Simulation summary

Task: estimate the PBE+D3(BJ) result for triclinic MnReS4 in #2.
Answer: lattice parameter a 6.174 angstrom, lattice parameter b 6.216 angstrom, length of lattice vector c 6.332 angstrom, ρ 6.075 g/cm^3, average nearest-neighbor distance ⟨dNN⟩ 2.284 angstrom and average spacing between neighboring layers 5.870 angstrom

Q: What does DFT (PBEsol) give for the point defect N_O in B4 zinc oxide (with 12.5% nitrogen)?
A: The lattice parameter a is 3.225 angstrom, the length of lattice vector c is 5.254 angstrom, the doped-site bond distance d_avg, averaged over the 4 nearest neighbours is 1.930 angstrom and the relative change in mean atomic volume is -0.278 %.